Simulation summary

wurtzite InN (P63mc), (10-10) surface, sites: 1 by the study of adsorption in the RPA (on RPBE's orbitals and r2SCAN's structures) → adsorption energy of H2O in the RPA -0.81 eV
LiTcO4 (Cmcm), (011) surface, sites: 1 by the study of adsorption in the RPA (on RPBE's orbitals and r2SCAN's structures) → adsorption energy of H2O in the RPA -0.65 eV